Within SevenNet-l3i5 (machine-learned potential), La3Pt2AuIn3 [P-62m] is found to have an E_form of -0.94 eV atom⁻¹.

IrNiAg2Al6 intermetallic [Amm2] was studied in DFT (PBEsol), where its E_form equals -0.30 eV atom⁻¹.

Mg1 Pb2 S2 Se1 [I4mm] was studied in HSE06 hybrid DFT (remark: doubtful: it includes the strain energy of another functional's geometry), where its E_form equals -0.80 eV atom⁻¹.

Ta2CN [P3m1] was studied in r2SCAN meta-GGA, where its E_form equals -0.50 eV atom⁻¹.